When distorted infinite-layer FeCaO$_2$ is calculated with PBEsol+DMFT at 600 K, the fractional character of one magnetic ion type at the poorer band-gap edge from DMFT is 83 %.
We ran PBEsol+DMFT at 600 K on MnMgO$_3$ (R-3, rhombohedral) (double counting: following, bands: pbesol, kelvin: 600) and found that its fractional character of one magnetic ion type at the poorer band-gap edge from DMFT is 63 %.